formula, space group, system, theory, result
alpha-manganese(II) molybdate, C2/m, -, r2SCAN+U+rVV10, magnetization M 0.0 μB/atom
BaFeTeO6, P312, start: r²SCAN+U, G0W0@r2SCAN+U, G0W0 band gap starting from r2SCAN+U 1.61 eV; smallest same-spin direct gap from G0W0 on top of r²SCAN+U 1.73 eV; conduction band edge spin splitting (G0W0 on r2SCAN+U) 1.12 eV; quasiparticle spin splitting of the VB edge in r²SCAN+U-based G_0W_0 1.08 eV